First-principles data

Formula; Space group; Case; Theory; Remark; Mean atomic volume [Å^3/atom]
ZrSnSi2O8; I-4; 1 + 1 superlattice; MACE-MPA-0+D3(BJ) (machine-learned potential); -; 10.0
Pd4Ag2ZnHg; Pmmm; periodic 3/3 multilayer; MACE-MPA-0 (machine-learned potential); -; 16.5
CuPtCo2O4; P2/c; 2 + 2 superlattice; DFT (r2SCAN); -; 10.1
BaSr2TeSeS; P1; periodic 2/2 multilayer; DFT (PBEsol); -; 32.6
BaSrCuO3; Pmmn; periodic 2/2 multilayer; DFT (PBEsol); -; 15.3
ZrMnCoSn; F-43m; -; DFT (PBEsol); doubtful: the cells may be in different spin or electronic states, so their differences needn't come from the stated change; 14.8
LaNb2Si2C; P4/mmm; -; DFT (PBEsol); -; 17.3
SrRhNiSb2; P4/nmm; -; DFT (PBEsol); -; 20.7
Ti4ZnRh; P4/nmm; periodic 2/2 multilayer; DFT (r2SCAN); -; 15.7
VSnO4; Cmmm; periodic 1/1 multilayer; DFT (PBEsol); -; 10.9
MgSe; P4_2/mnm; -; DFT (PBEsol); -; 27.3
RhIn2; Fm-3m; -; DFT (r2SCAN); -; 21.1